formula & symmetry & system & theory & remark & result \\
\hline
aluminum nitride & - & Na_Al, net spin moment: 2 μB for charge 0, 1 μB for charge -1, metastable defect configuration for charge -1 & DD-r²SCAN & such barriers missed their lab check, and real ones can be far lower & ΔE_b for h⁺ capture (Marcus), initial charge state -1 0.39 eV \\
a-In-Ga-O (cation ratio In:Ga = 1:5) & - & O atom (neighbours Ga at 1.84 Å (which has 4 O), Ga at 1.88 Å (5 O), In at 2.09 Å (4 O); 2.92 Å from the defect) at an O vacancy with one H 3.9 Å away (charge 0; as H on metal; the missing O was bonded to 1 In and 2 Ga; the metals nearest to the vacant site are Ga at 1.8 Å, In at 1.8 Å, Ga at 2.3 Å, In at 3.3 Å and Ga at 3.5 Å) & LAK on r²SCAN geometries & not checked against measurements; a learned potential made the glass; this form is never the stable one in HSE06 & ¹⁷O Fermi contact term -54.9 MHz; smallest-magnitude principal value of the ¹⁷O hyperfine tensor -43.4 MHz; principal ¹⁷O hyperfine coupling constant of intermediate magnitude -43.7 MHz; ¹⁷O hyperfine tensor eigenvalue of greatest magnitude -77.7 MHz \\
unsupported 5-cation-layer Hf0.5Zr0.5O2 (010) slab cleaved from the monoclinic P21/c phase & - & Hf and Zr ordered on alternating planes, unpassivated & r²SCAN+rVV10 & not checked against measurements & mean cation q_Bader (cation layer 1 from the surface, two-face average) 2.62 e; mean cation q_Bader (cation layer 2 from the surface, two-face average) 2.65 e; mean cation q_Bader (cation layer 3 from the surface, two-face average) 2.66 e \\
h-BN & P63/mmc & Si on B's site next to Si on B's site, at the measured lattice, charge +1, spin 1/2, about C1 symmetry, nucleus: N with 2 B at 1.43 to 1.44 Å and 1 Si at 1.70 Å, 1.7 Å from the atom with the most spin & PBEsol on HSE06 geometries & - & a_iso(¹⁴N) 18.0 MHz; ¹⁴N dipolar HFCC A_dip (A∥ = A_iso + 2A_dip) 2.92 MHz; quadrupolar coupling constant C_Q for nitrogen-14 -1.18 MHz; N↑ − N↓ in the atom's Voronoi cell 0.057 electrons \\
zinc-blende AlP & F-43m & Ba on Al's site & DD-RSH-CAM & not converged with the cell's size; this method missed its lab check & E(+1/0) - E_VBM 0.95 eV; E_CBM - E(+1/0) 1.54 eV \\
cubic indium oxide & - & In-site vanadium, charge 0, spin 1, on the In site with 6 O at a mean 2.19 Å, about C2 symmetry, nucleus: In with 6 O at 2.18 to 2.22 Å, 3.8 Å from the atom with the most spin, mean of 2 alike & HSE06 & the isotropic part lacks core polarization & smallest-magnitude principal component of the indium-115 hyperfine interaction 7.56 MHz; principal ¹¹⁵In hyperfine coupling constant of intermediate magnitude 7.78 MHz; ¹¹⁵In HFC tensor principal value of greatest magnitude 9.06 MHz \\
amorphous HfO2 with 6.7 OH per nm² & - & Ti atom (bonded to 4 F, and to 2 O of the surface) of intact adsorbed TiF4, coverage 0.84 per nm² & PBEsol ΔSCF on r²SCAN+rVV10 geometries & its lab check passed, but had no case like this; one small patch, and a learned potential made the glass; partly dissociated, with a bond stretched by over 18%; its calibration, in a metal, may not carry over; a bond of the surface opens; less sure, as electrons probably drifted into a level that the hole pulls down; less sure for a transition metal in a compound & Ti 2p3/2 binding energy (referenced to the vacuum level of the adsorbate-free surface, calibrated to one measured line) 463.30 eV \\
Cu(111) clean surface & - & reaction Me* + H* → CH4 (ligand's removal by adsorbed hydrogen; following CH4 → Me* + H*), lateral cell area of 0.88 nm² & transition-state theory on r²SCAN+rVV10 & not checked against measurements & log10 of the rate coefficient for crossing the barrier, in s⁻¹, at 100 °C 0.3; log10 of the rate coefficient for crossing the barrier, in s⁻¹, at 200 °C 3.2; log10 of the rate coefficient for crossing the barrier, in s⁻¹, at 300 °C 5.0; log10 of the rate coefficient for crossing the barrier, in s⁻¹, at 400 °C 6.3 \\
reaction Mo((CH3)3CN)2Cl2* → Mo(CH3C(CH2)(CH3)N)((CH3)3CN)Cl2* + H* on Mo(110) precovered with 9.1 CO per nm² & - & lateral cell area: 1.75 nm² & rev-vdW-DF2 & this method missed its lab check on clean surfaces' barriers; the surface itself rearranges; the layer rearranges into a higher form than its reference, and a lower one may exist; it may split as it lands; a ligand has nearly left the adsorbed molecule & forward activation barrier from the adsorbed reactant 0.84 eV \\
amorphous Ga-Zn oxide (Ga:Zn = 1:1) & - & Ga atom (neighbours O at 1.82, 1.82 and 1.87 Å; H at 1.66 Å; nearest metal Ga at 3.05 Å; 1.66 Å from the defect) at an O vacancy holding one H (charge +1; as H on metal; the missing O was bonded to 2 Ga and 1 Zn; nearest metals Ga at 1.8 Å, Zn at 2.0 Å, Ga at 2.8 Å, Ga at 3.5 Å and Ga at 3.6 Å) & LAK on r²SCAN geometries & such values missed their lab check; a learned potential made the glass & quadrupole interaction constant C_Q of the ⁷¹Ga nucleus -12.0 MHz; quadrupolar asymmetry parameter η_Q 0.44 \\
Si(100)-(2×1), with one Cl on each dimer atom & - & etch step (*Si)2(*SiCl)SiCl + Cl(g) → (*Si)(*SiCl)SiCl2 + *Si• (Cl• breaking the Si-Si back bond; biaxially strained by +2%), 1.23 nm² cell & r²SCAN+rVV10 & this method missed its lab check on barriers; a barrierless path may exist; semilocal DFT tends to lower or remove radicals' barriers; the saddle may be that of another motion; without the halogen atom's spin-orbit coupling & transition-state energy relative to the separated reactants -0.27 eV \\
the reaction HI* + O* → OH* + I* on Al/Cu-terminated θ-CuAl2(101) & - & - & harmonic transition-state theory on rev-vdW-DF2 & this method missed its lab check on barriers & log₁₀(k_1/s⁻¹), forward step, per site with θ = 1 for each adsorbed reactant, T = 200 °C 10.8; log₁₀(k_1/s⁻¹), forward step, per site with θ = 1 for each adsorbed reactant, T = 300 °C 11.0; log₁₀(k_1/s⁻¹), forward step, per site with θ = 1 for each adsorbed reactant, T = 400 °C 11.0; 300 °C reverse rate constant per site at unit coverages, log10(k/s⁻¹) 3.9 \\
(101) surface of α-cristobalite SiO2 with 4.9 Q³ silanols per nm² & - & reaction O-H* + TiCp(NMe2)3 → O-Ti(C5H5)(NMe2)2* + HNMe2 (first ligand exchange), lateral cell size 1.63 nm² & r²SCAN+rVV10 & the saddle covers only a later part of the step & out-of-plane dipole moment change per cell from the starting surface to the transition state (outward positive) 0.86 e Å; Hirshfeld charge on the reacting O atom in the transition state -0.40 e; Hirshfeld charge on the reacting H atom in the transition state 0.07 e; Hirshfeld charge on the reacting Ti atom in the transition state 0.85 e; Hirshfeld charge on the reacting N atom in the transition state -0.15 e \\
monoclinic zirconia & - & N_O-F_O complex, charge -1, spin 1/2, on the O site with 4 Zr at a mean 2.21 Å and the O site with 3 Zr at a mean 2.09 Å, about C1 symmetry, nucleus: Zr with 7 O at 2.08 to 2.26 Å, 3.24 Å from the atom with the most spin & PBEsol on HSE06 geometries & not checked against measurements & ⁹¹Zr quadrupole coupling constant C_Q -15.1 MHz \\
a single Ag adatom at an A step (with a square microfacet) of Ru(0001) & - & - & r²SCAN+rVV10 & the slab's magnetism may be an artefact & ΔE(terrace → step foot) -0.671 eV \\
reaction Al(acac)(CH3)* → Al(acac)* + CH3* on Al-terminated NiAl(100) & - & acac: acetylacetonate & harmonic transition-state theory on rev-vdW-DF2 & this method missed its lab check on barriers & 200 °C forward rate constant, log10(k/s⁻¹) -0.5; 300 °C forward rate constant, log10(k/s⁻¹) 1.9; 400 °C forward rate constant, log10(k/s⁻¹) 3.5; 300 °C reverse rate constant per site at unit coverages, log10(k/s⁻¹) 5.7 \\